ωB97X-D3(BJ) run on gaseous ReOCl3⁻, doublet, anion of: trichlorooxorhenium finished: spin population (Hirshfeld) of each chlorine atom = 0.05
ωB97X-D3(BJ) run on gaseous As(iPr)Cl2⁻, doublet, anion of: dichloro(isopropyl)arsine finished: spin population (Hirshfeld) of each chlorine atom = 0.07